Crystal  Symmetry  System  Theory  Remark  Result  measured
1T-Li2NiO2  -  -  r2SCAN meta-GGA  -  highest magnetic moment on any atom 1.63 μB; magnetic polarization J 0.00 T; energy of the lowest non-ferromagnetic order relative to the ferromagnetic state -1 meV per magnetic atom  -
LiTaO2  P63/mmc  -  r2SCAN meta-GGA  -  shear modulus 119 GPa; elastic modulus (E) 290 GPa  -
CsMnF4  I4/mcm  -  DFT (PBE)  -  net spin moment 0.00 Bohr magnetons per atom  -
CsBeNbO4  P63, No. 173  -  r2SCAN meta-GGA  -  volume per atom 17.7 Å³/atom  -
MnSiF6  P63/m, No. 176  transition: Néel  r2SCAN+U fit to orders  -  paramagnetic Curie temperature θp by total-energy mapping of magnetic orders -2 K; spin-wave bandwidth from exchange constants fitted to magnetic orderings 0.000 meV; magnon velocity from energy mapping 0.1 km/s  -
TlF  Fm-3m, No. 225  -  r2SCAN+rVV10  -  formation energy from the elements -1.82 eV atom⁻¹  formation enthalpy -326 kJ/mol (NaCl type)
Th2Pd2Sn  P4/mbm, No. 127  -  r2SCAN meta-GGA  -  E_hull (compound itself excluded from the hull) -16 meV per atom  -
Na2FeBO4  Pc, No. 7  -  r2SCAN+U  -  formation energy from the elements -2.08 eV atom⁻¹  -
Ca3MnO4  Cmc21, No. 36  -  r2SCAN+rVV10  -  elastic modulus (E) 119 GPa  -
V4FeIrSi2  Pm  -  r2SCAN meta-GGA  -  mass per unit volume 8.36 g cm⁻³; E_hull (compound itself excluded from the hull) 83 meV per atom; cohesion energy 5.49 eV atom⁻¹; D(EF) 0.62 per eV per atom  -
TiMnSb4  I422  -  r2SCAN meta-GGA  -  mass per unit volume 7.49 g cm⁻³; E_hull (compound itself excluded from the hull) 77 meV per atom; cohesion energy 3.23 eV atom⁻¹; D(EF) 0.30 per eV per atom  -
MoP6  Cmmm, No. 65  -  r2SCAN meta-GGA  -  mass per unit volume 3.70 g cm⁻³; cohesion energy 3.94 eV atom⁻¹; D(EF) 0.03 per eV per atom  -
Cs2CaThO4  Pnnm, No. 58  element: Th  PBEsol, harmonic  -  softest optical mode frequency at q = 0 in GGA-PBEsol (negative if unstable) 36 1/cm; ω_max(Γ) (PBEsol, no NAC) 516 1/cm; min ωph(q) over cell-doubling q (PBEsol, < 0 if imaginary) 21 1/cm; PBEsol frequency of the most unstable phonon mode (negative, or 0 if no mode is unstable) 0 1/cm; PBEsol highest phonon frequency ω_max 537 1/cm; PBEsol mean phonon frequency ⟨ω⟩ 211 1/cm  -
Cs3Fe2W9O30  P1, No. 1  -  r2SCAN+U  the magnetic order is undecided  net spin moment 0.02 Bohr magnetons per atom  -
ScMg5Pt6Sn3  P31m  -  DFT (PBE)  -  formation energy from the elements -0.78 eV atom⁻¹  -
LiBaP7  R3m, No. 160  -  r2SCAN meta-GGA  -  net spin moment 0.00 Bohr magnetons per atom  -
Na2SiBr6  Fm-3m  -  optB86b-vdW  -  calculated band-gap energy 1.10 eV  -
RbMn3CrO8  R-3m, No. 166  -  r2SCAN+rVV10  -  mass per unit volume 3.73 g cm⁻³; E_hull (compound itself excluded from the hull) 15 meV per atom; cohesion energy 5.08 eV atom⁻¹  -
KBe2(BO3)Cl2  R32, No. 155  -  r2SCAN+rVV10  -  shear modulus 33 GPa; elastic modulus (E) 83.1 GPa  -
Ba2In4Ga2S11  P1  -  r2SCAN+rVV10  -  mass per unit volume 4.24 g cm⁻³; E_hull (compound itself excluded from the hull) 53 meV per atom; cohesion energy 4.05 eV atom⁻¹  -
TlAlSi2S6  P1, No. 1  -  r2SCAN+rVV10  -  formation energy from the elements -0.90 eV atom⁻¹  -
K2SiN2  Ibam, No. 72  -  HSE06 hybrid DFT  -  calculated band-gap energy 3.42 eV  -
BaZnGe  P63/mmc, No. 194  -  r2SCAN meta-GGA  -  mass per unit volume 5.52 g cm⁻³; E_hull (compound itself excluded from the hull) -63 meV per atom; cohesion energy 3.06 eV atom⁻¹; D(EF) 0.17 per eV per atom  -
Sr2ScUO6  Fm-3m, No. 225  -  r2SCAN meta-GGA  -  mass per unit volume 6.23 g cm⁻³; cohesion energy 6.52 eV atom⁻¹  -